Simulation summary

rhombohedral RbYO2 (R-3m), lattice parameters set to RbLaO2 values / LDA / calculated Eg: 3.0 eV